Simulation summary

DFT-r2SCAN run on In₅N₃P₂ (space group #160) finished: lowest optical phonon at the zone centre (negative if imaginary) = 39.01 cm⁻¹
DFT-PBEsol run on RbNa2CuO2 (space group Pnnm) finished: lowest optical phonon at the zone centre (negative if imaginary) = 43.95 cm⁻¹, mean electronic relative permittivity = 3.555, long-wavelength refractive index (mean over directions) = 1.885
HISS run on potassium sodium copper selenide KNaCu₂Se₂ (space group #164) finished: volume = 22 Å³/atom
HISS run on Ba-Mn-Bi compound BaMn₂Bi₂ (space group #164) (remark: not the ground state) finished: lowest optical phonon at the zone centre (negative if imaginary) = 46.94 cm⁻¹